Simulation summary

Na2TiTeO6 [R3] | DFT (r2SCAN) | total magnetic moment per atom: 0.0 μ_B/atom
TiV2Os5Ge2 [R-3m] | a learned potential, on a structure that the potential relaxed and DFT didn't | mean atomic volume of the structure optimised with a machine-learned potential and not with DFT: 13.72 Å3/atom | ΔEf with both energy and relaxation from an ML potential instead of DFT: -0.252 eV per atom | ΔE_MLIP vs. competing phases (MLIP-relaxed, not DFT-relaxed): 45 meV atom⁻¹
10^19.4 cm⁻³ Ga-doped silicon grown at a temperature of 1200 °C | VASP (PBEsol with hybrid band edges) | log10 of the p-type carrier density in 1/cm³: 19.40 | thermal ionisation energy of the acceptor: 0.0431 eV
Si: silicon with 2 O and 1 Si added, structure 139d8d | Our DFT code (PBEsol) | energy change from the start: -0.03 eV